DFT (PBEsol) predicts that Ba3TaNbO8 in R3m, #160 has a formation energy of -2.99 eV per atom.